P replacing Sc at the Σ11(113)[1-10] symmetric tilt GB of L1_2-Al<sub>3</sub>Sc, solute concentration at the boundary of 1 atom/1.11 nm²; PBEsol (remark: not checked against measurements; the solute relaxes over 1 Å off that site); segregation energy at the most stable site, relative to a substitutional site in bulk Al<sub>3</sub>Sc (negative = favorable segregation): -1.35 eV